SevenNet-0 (machine-learned potential) predicts that HgPbSc4 in #187 has a Voigt–Reuss–Hill shear modulus of 10.54 GPa, an aggregate Young's modulus Y (VRH) of 30.09 GPa, a C11 of 88.98 GPa, a C12 of 77.23 GPa, a C13 of 45.97 GPa and a C33 of 108.4 GPa.
MACE-MPA-0 (machine-learned potential) gives AlGaN2 in #160 (remark: without LO-TO splitting) a highest optical phonon frequency at Γ of 710 cm^-1.
SevenNet-0 (machine-learned potential) gives BaF4Mg in #166 a ΔHf of -3.45 eV per atom.
vdW-DF gives AuCuIn2O4 in C2/m (-0.8% uniaxial strain along [100]) a calculated VBM–CBM gap of 0.36 eV.